Calculated properties

## bare (110)-oriented tantalum surface, surface Ta atom (bonded to 10 Ta, and to Ga of the adsorbate; level with the adsorbate-free surface's top heavy atom; one of 2 alike) beside reacted GaMe3 (split into CH3Ga (on Ta) and 2 × CH3 (on Ta)), at a coverage of 0.81/nm²
r2SCAN on r2SCAN+rVV10 geometries results
remark: other products may be lower
Ta Bader charge (ground state): -0.06 e
net Bader charge of the core-ionized tantalum atom, core-hole charge included: -0.80 e
range of initial-state Ta 4f7/2 core-level shifts among like atoms (max − min): 0.22 eV

## orthorhombic Ni₂Si (#62), vacancy-assisted tantalum migration, substitutional on the Ni site, paired with a Ni vacancy, b < a < c setting
DFT (r2SCAN) results
net atomic charge of Ta from Bader analysis, lowest-energy state: 1.26 e
magnetic moment of Ta in the lowest-energy state: 0 μ_B
ΔV_rel (ground state): 4.8 Å3
nearest tantalum-silicon separation in the lowest-energy state: 2.54 Å
nearest tantalum-nickel separation in the lowest-energy state: 2.60 Å

## clean (001) face of TiSi₂ in the C54 structure, Ta atom (bonded to 5 N) of intact adsorbed Ta(NMe2)5, at a coverage of 0.64/nm²
r2SCAN on r2SCAN+rVV10 geometries results
remark: the thin slab distorts; the surface is metastable, as it has a lower form; at best metastable, as a reacted form is lower
Ta Bader charge (ground state): 2.56 e

## W (Pm-3n), Ta migration by the vacancy mechanism, on W's site, paired with a vacancy of W
DFT (r2SCAN) results
net atomic charge of Ta from Bader analysis, lowest-energy state: 1.01 e
magnetic moment of Ta in the lowest-energy state: 0 μ_B
ΔV_rel (ground state): -4.7 Å3
nearest tantalum-tungsten separation in the lowest-energy state: 2.68 Å

## bare θ-TaN(0001), ending in Ta, surface Ta atom (bonded to H and 3 N, and to C and Si of the adsorbate; 0.1 Å above the adsorbate-free surface's top heavy atom) beside reacted SiMe3(NMe2) (split into C4H12NSi (on Ta), CH2 (on Ta) and H (on Ta)), at a coverage of 1.12/nm²
r2SCAN on r2SCAN+rVV10 geometries results
remark: the surface is metastable, as it has a lower form; other products may be lower
Ta Bader charge (ground state): 0.90 e
net Bader charge of the core-ionized tantalum atom, core-hole charge included: 0.23 e

## O-terminated TiN(111) (1 ML of O on the sites of the next N layer, with H on one third of the O atoms), Ta atom (bonded to H and 5 Cl) of intact adsorbed TaCl5, at a coverage of 1.08/nm²
r2SCAN on r2SCAN+rVV10 geometries results
remark: an idealized termination; a bond of the surface opens
Ta Bader charge (ground state): 2.44 e
net Bader charge of the core-ionized tantalum atom, core-hole charge included: 1.94 e
adsorbate Bader electron gain in the core-hole state (overstates charge transfer): 1.14

## monoclinic ZrO₂ (#14), tantalum incorporated on the zirconium sublattice adjacent to hafnium incorporated on the zirconium sublattice, charge +1, atom: Ta with 7 O at 1.94 to 2.22 Å, part of the defect
DFT (r2SCAN) results
net Bader charge on Ta in the ground state: 2.94 e